formula & symmetry & case & functional & remark & highest phonon wavenumber at q = 0 (without LO–TO splitting) [1/cm] \\
\hline
CuPt-ordered GaP0.5As0.5 & R3m & +1% biaxial strain in the (0001) plane & MACE-MPA-0 (machine-learned potential) & without LO-TO splitting & 332 \\
Li2NbBiO6 & R3 & - & MACE-MPA-0 (machine-learned potential) & without LO-TO splitting & 676 \\
Ni2VSi & Pmm2 & - & GGA-PBE & without LO-TO splitting & 329 \\
Be2PdZnAl2 & Pm & - & PET-OMat-S (machine-learned potential) & without LO-TO splitting & 569 \\